amorphous InGaO_x (In/Ga = 2/1), O atom (bonded to 2 In and 1 Ga; to 3 In and 1 Ga without the defect; 2.52 Å from the defect) at interstitial H (charge -1; as a hydroxyl; nearest metals In at 2.4 Å, In at 2.5 Å, In at 2.5 Å, In at 2.6 Å and Ga at 3.0 Å) by r2SCAN (remark: not checked against measurements; a learned potential made the glass; metals trap two of the electrons, and in HSE06 such forms are almost never as stable as charge +1; includes a lasting rearrangement of the glass; without the cell's charged background, about 0.2 eV higher per unit of positive charge; with the core hole its sign may differ) => initial-state O 1s core-level binding energy shift relative to the O average in the defect-free film -0.31 eV, ΔEB(O 1s, initial state) with respect to the same site in the defect-free cell -0.25 eV
amorphous InZnO_x (In/Zn = 2/1), O atom (bonded to 3 In; 3.41 Å from the defect) at interstitial H (charge -1; as H on metal; nearest metals In at 1.8 Å, In at 1.9 Å, In at 3.0 Å, In at 3.4 Å and Zn at 3.7 Å) by r2SCAN (remark: not checked against measurements; a learned potential made the glass; usually not the lowest form at this charge; includes a lasting rearrangement of the glass; without the cell's charged background, about 0.2 eV higher per unit of positive charge; with the core hole its sign may differ) => initial-state O 1s core-level binding energy shift relative to the O average in the defect-free film 0.03 eV, ΔEB(O 1s, initial state) with respect to the same site in the defect-free cell 0.29 eV
amorphous Ga-Zn oxide (Ga:Zn = 1:1), O atom (bonded to 1 Ga and 2 Zn; 3.24 Å from the defect) at an O vacancy holding one H (charge +1; as H on metal; the missing O was bonded to 1 Ga and 3 Zn; nearest metals Ga at 1.9 Å, Zn at 2.1 Å, Zn at 2.7 Å, Ga at 2.8 Å and Zn at 3.1 Å) by r2SCAN (remark: not checked against measurements; a learned potential made the glass; without the cell's charged background, about 0.2 eV higher per unit of positive charge; with the core hole its sign may differ) => initial-state O 1s core-level binding energy shift relative to the O average in the defect-free film -0.30 eV, ΔEB(O 1s, initial state) with respect to the same site in the defect-free cell 0.08 eV
amorphous indium gallium zinc oxide with an atomic ratio of In:Ga:Zn = 2:3:1, O atom (bonded to 2 In and 1 Ga; 3.51 Å from the defect) at interstitial H (charge -1; as a hydroxyl; nearest metals Ga at 2.5 Å, In at 2.6 Å, In at 2.7 Å, In at 3.0 Å and In at 3.2 Å) by r2SCAN (remark: not checked against measurements; a learned potential made the glass; it may ionize in a larger cell; metals trap two of the electrons, and in HSE06 such forms are almost never as stable as charge +1; without the cell's charged background, about 0.2 eV higher per unit of positive charge; with the core hole its sign may differ) => initial-state O 1s core-level binding energy shift relative to the O average in the defect-free film -0.12 eV, ΔEB(O 1s, initial state) with respect to the same site in the defect-free cell 0.32 eV